Calculated properties

With r2SCAN meta-GGA, we obtain for triclinic GaPuO4(OH)2 (space group P-1) a hole mass (at 20° from [10−1]) of 1.4 m_e, a hole mass (at 14° from [110]) of 2.6 m_e and a hole mass (at 15° from the normal to the ac plane) of 4.1 m_e.

With r2SCAN meta-GGA, we obtain for Fe5Pd6Cu (space group Immm) a site moments (Cu) of 0.05 μB.